[PBEsol on r2SCAN geometries] Ti (titanium) (space group P63/mmc), Sc dissolved (remark: the same calculation in r2SCAN missed its lab check on differences between solutes; this route is in doubt): equilibrium activation energy for diffusion by the vacancy mechanism, relative to its most stable site = 2.63 eV
[r2SCAN with half a core hole] melt-quenched amorphous InGaZnO4 (quench rate 270 K/ps), O atom (neighbours Zn at 2.00 Å (which has 4 O), In at 2.10 Å (6 O), In at 2.22 Å (6 O), In at 2.22 Å (6 O)), undefected host, quenched structure no. 6, broadening width 1 eV, energies corrected to reproduce the experimental peak in ZnO (remark: not checked against measurements; a learned potential made the glass): maximum cross-section σ_max of the 1st of 2 O K-edge absorption peaks = 1.41 Mb, σ_abs at O K-edge peak 2 of 2 = 0.97 Mb
[HSE06 on r2SCAN geometries] amorphous In-Zn-O with In:Zn = 1:2, Zn atom (bonded to 4 O; 2.96 Å from the defect) at an O vacancy (charge 0; the missing O was bonded to 1 In and 3 Zn; nearest metals Zn at 1.7 Å, In at 2.4 Å, Zn at 2.4 Å, Zn at 2.7 Å and Zn at 3.0 Å) (remark: such values missed their lab check; a learned potential made the glass): QCC C_Q for Zn-67 = 22.8 MHz
[RPBE//rev-vdW-DF2] reaction Ru(hfac)2(CO)2* → Ru(CF3C(O)CC(CF3)O)(hfac)(CO)2* + H* on Ru(0001) precovered with 5.0 H per nm², 1.59 nm² cell, hfac: hexafluoroacetylacetonate (remark: the search may have missed a lower arrangement of the layer; any barrier to entering the layer is left out): transition-state energy referenced to the vapor-phase reactant = 2.48 eV
[RPBE on r2SCAN geometries] (100) surface of silicon, initially bare with p(2×2) buckled dimers, after addition of 10.2 chlorine atoms per square nanometer, one impact of a neutral 15 eV Ar atom, normal incidence, aim point 0.1 Å from the highest-lying Si, line–atom distances 1.85 Å (Cl, 1.0 Å above top) and 0.10 Å (Si, at top), 0 K slab, at the peak of the force on the projectile (remark: not checked against measurements; one trajectory, not a mean): potential energy with respect to the substrate at rest and the projectile at infinite separation = 9.70 eV
[r2SCAN on r2SCAN+rVV10 geometries] free-standing (101) slab of tetragonal (P42/nmc) Hf0.5Zr0.5O2 with 6 cation layers, indexed on a 3.6 × 3.6 × 5.2 Å cell, Hf and Zr in alternate planes, with 2 H2O taken up on each face, doped with 1 La for Hf and 1 interstitial H per 45 Å² cell, dopants in the outermost cation layer at the face with the higher vacuum level before doping (remark: not checked against measurements): ΔE_sol (host + hexagonal La2O3 + H2O → doped host + monoclinic HfO2) = -1.656 eV per La
[DFT-r2SCAN] amorphous Ga-Zn oxide (Ga:Zn = 1:1), O atom (bonded to 2 Ga and 1 Zn; 3.21 Å from the defect) at an O vacancy holding one H (charge -1; as H on metal; the missing O was bonded to 2 Ga and 2 Zn; nearest metals Ga at 1.1 Å, Ga at 1.7 Å, Zn at 2.3 Å, Zn at 2.4 Å and Zn at 3.5 Å) (remark: such values missed their lab check; a learned potential made the glass; metals trap two of the electrons): C_Q (e²qQ/h) of ¹⁷O = 5.62 MHz, electric field gradient asymmetry parameter = 0.55
[DFT-PBEsol] tetragonal (P42/nmc) Hf0.5Zr0.5O2 with Sc on 12.5% of the cation sites and compensating vacancies on 3.12% of the O sites, clamped to the polar phase's (111) plane at 0% biaxial strain, in its own lowest orientation, one quasi-random Hf14Zr14Sc4O62 cell (remark: the same calculation in r2SCAN+rVV10 missed its lab check): total energy difference with respect to the Pca2_1 ferroelectric film = 5.5 meV per formula unit
[r2SCAN+rVV10] hydroxyl-covered α-phase Al2O3(1-102), terminal OH 4.1 nm⁻², bridging OH 4.1 nm⁻², etch step HBr(g) → Br (on 1 Al) + H (on 1 O) (HBr splitting its H-Br bond, starting over Al and O), cell area 1.22 nm² (remark: not checked against measurements; no saddle was found): reaction barrier relative to the initial structure of the pathway = 0.00 eV
[DFT-HSE06] rutile germanium oxide (space group P42/mnm), point defect Mn_Ge, charge -1, spin 2, about D2h symmetry, nucleus: O with 2 Ge at 1.81 Å and 1 Mn at 2.04 Å, 2.04 Å from the atom with the most spin, mean of 2 alike: integrated p spin density inside the atomic PAW sphere = 0.037 electrons
[HSE06 on r2SCAN geometries] amorphous 2:1:2 indium-gallium-zinc oxide, metal with the most spin at an O vacancy holding one H (charge 0; with one electron trapped on metals) (remark: not checked against measurements; a learned potential made the glass; this method's Ga and In couplings were 30 to 70% too small in two measured radicals; the isotropic part lacks core polarization; such forms are almost never the stable ones; most sites may ionize in a larger cell): average Fermi contact coupling A_iso of ⁶⁹Ga over the 4 sites where that is Ga = 2731 MHz, isotropic ⁶⁹Ga hyperfine coupling, lowest of 4 sites where that is Ga = 1545 MHz, maximum ⁶⁹Ga A_iso over 4 sites where that is Ga = 3689 MHz, scatter (1σ) of the isotropic ⁶⁹Ga hyperfine coupling over 4 sites where that is Ga = 910 MHz
[a mean-field microkinetic model on RPBE//rev-vdW-DF2 (worse than guessing on published processes)] Mo5Si3 film grown by thermal ALD from sequential Mo(CO)6 and SiH2I2 exposures, in that order, on Si-terminated Mo5Si3(110), doses: 10 Pa for 2 s then 100 Pa for 10 s, with 5 s purges (remark: this model missed its lab check; growth from the precursor alone may be false; the model has no sink for the precursor's carbon, so any that stays limits growth; some by-products' volatility is assumed; no growth of Mo5Si3; that may be false, as this functional puts deposition too far uphill): net GPC (Mo, 400 °C) = 0.00 atoms/nm², net GPC (Si, 400 °C) = 0.00 atoms/nm²
[G0W0@ωB97X-D3(BJ)//ωB97X-D3(BJ)] gaseous ScCp3, name: tris(cyclopentadienyl)scandium (remark: not checked against measurements): EB of occupied level 1 (numbered from the HOMO, degenerate levels grouped) = 6.9 eV, EB of occupied level 2 (numbered from the HOMO, degenerate levels grouped) = 8.5 eV, EB of occupied level 3 (numbered from the HOMO, degenerate levels grouped) = 8.8 eV, EB of occupied level 4 (numbered from the HOMO, degenerate levels grouped) = 9.0 eV, EB of occupied level 5 (numbered from the HOMO, degenerate levels grouped) = 12.6 eV, EB of occupied level 6 (numbered from the HOMO, degenerate levels grouped) = 12.7 eV
[LAK on r2SCAN geometries] amorphous Ga-Zn-O with Ga:Zn = 1:2, Zn atom (bonded to 4 O; 3.56 Å from the defect) at interstitial H (charge +1; as a hydroxyl; nearest metals Zn at 2.2 Å, Ga at 2.5 Å, Zn at 2.5 Å, Zn at 2.9 Å and Ga at 3.0 Å) (remark: such values missed their lab check; a learned potential made the glass; the sign means little, as η is near 1): QCC C_Q for Zn-67 = -19.7 MHz
[r2SCAN on HSE06 geometries] tetragonal rutile tin(IV) oxide, Nb_Sn–Al_Sn complex, charge +1, spin 1/2, about Cs symmetry, nucleus: Sn with 6 O at 2.05 to 2.10 Å, 4.63 Å from the atom with the most spin, mean of 2 alike (remark: the isotropic part lacks core polarization): ¹¹⁹Sn isotropic hyperfine parameter = 51.7 MHz, ¹¹⁹Sn dipolar hyperfine coupling T (A∥ = a_iso + 2T) = -0.81 MHz
[RPBE//r2SCAN+rVV10] α-AlF3(01-12) at its sixfold site, reaction Al* + 3 F* + 2 H2O(g) → Al vacancy + AlF(OH)2(g) + 2 HF(g) at a top Al atom (originally bonded to 6 F), 1.92 nm² cell (remark: r2SCAN+rVV10 missed its lab check on which materials etch): overall energy of reaction per atom etched = 4.27 eV
[DFT-r2SCAN] In at the Σ13 (431)[-111] symmetric tilt grain boundary in bcc Mo, substituting for Mo 3.5 Å from the boundary plane, one solute atom per 1.01 nm² (remark: this method missed its lab check): segregation energy ΔE_seg from a bulk Mo substitutional site (negative if bound) = 0.03 eV
[r2SCAN ΔSCF] amorphous 2:1:3 indium-gallium-zinc oxide, In atom (neighbours O at 2.06, 2.08, 2.16, 2.25 and 2.40 Å; nearest metal Zn at 3.23 Å; 2.36 Å from the defect) at interstitial H (charge +1; as a hydroxyl; nearest metals In at 2.4 Å, Zn at 2.4 Å, Zn at 2.5 Å, Zn at 2.6 Å and Zn at 2.7 Å) (remark: not checked against measurements; a learned potential made the glass; without the cell's charged background, about 0.2 eV higher per unit of positive charge): In 3d core-level binding energy shift relative to the In average in the defect-free film = 0.66 eV
[DFT-PBEsol] wurtzite MgO:Zn with 2 Zn on the Mg sublattice, 16 formula units per cell, one special quasirandom structure, stress-free (remark: not checked against measurements; the wurtzite cell's phonons weren't tested): energy relative to the rock-salt phase = 107.0 meV per formula unit
[DFT-HSE06] zinc-blende GaAs (space group F-43m), Ta on Ga's site, charge +1, spin 1/2, about D2d symmetry, nucleus: Ta with 4 As at 2.50 Å, part of the defect and with the most spin (remark: transition-metal guests' couplings missed their lab check; the orbital term is left out, and may be large; the isotropic part lacks core polarization; in a test radical the isotropic part was over 25% off the all-electron value): anisotropic hf constant b(¹⁸¹Ta) (defined by A∥ = a + 2b) = -51.1 MHz
[HSE06-D3(BJ)//r2SCAN+rVV10] hydroxylated α-cristobalite SiO2(101) with 4.9 single silanols per nm², reaction O-Zr(C5H5)(NMe2)2* + NH3 → O-Zr(C5H5)(NH2)(NMe2)* + HNMe2 (co-reactant's ligand exchange; following O-H* + ZrCp(NMe2)3 → O-Zr(C5H5)(NMe2)2* + HNMe2; the grafted Zr is bonded to one O of the surface), 1.63 nm² supercell (remark: r2SCAN+rVV10 missed its lab check on barriers; a barrierless path may exist; a higher saddle may lie on the way; a lower path may exist; other bonds change too): reverse activation energy, taken as the largest rise from a minimum to a saddle point = 0.34 eV
[RPBE//rev-vdW-DF2] SiI3OCH(CH3)2 on Si/Ti-terminated Ti5Si3(0001) (remark: the same calculation in rev-vdW-DF2 missed its lab check; the program warned about an electronic state; an adsorbate has partly split): energy of adsorption (negative = exothermic) = -1.29 eV, E_f vs. CH4(g), H2O(g), SiH4(g), HI(g) and H2(g) = -1.12 eV
[ωB97X-D3(BJ)] the gas-phase protolysis SiH2I2 + CH3CH(CH3)OH → SiH2IOCH(CH3)2 + HI: ΔS‡(298 K, 1 bar) relative to separated reactants on the singlet surface = -186.5 J/(mol K), ΔZPVE from the separated reactants to the singlet TS = 4.0 kJ/mol
[DFT-HSE06] zinc blende indium monophosphide, diffusion of the Sc_In-Vac_In complex, path: the lowest for long-range travel, charge -3 (remark: a rival form or path lies close; the same calculation in r2SCAN missed its lab check): migration volume (positive if pressure raises the barrier) = -1.0 Å³, biaxial strain sensitivity of the activation energy for migration, (001) plane, tension positive, signed minimum over orientations = -40 meV/%, rate of change of the diffusion barrier with equibiaxial tensile strain in the (001) plane, highest value over orientations = 85 meV/%, (∂Em/∂ε)_min over orientations, uniaxial stress along [110], tension positive = -26 meV/%, maximum strain derivative of the migration barrier over orientations, uniaxial stress along [110] (tensile strain positive) = 67 meV/%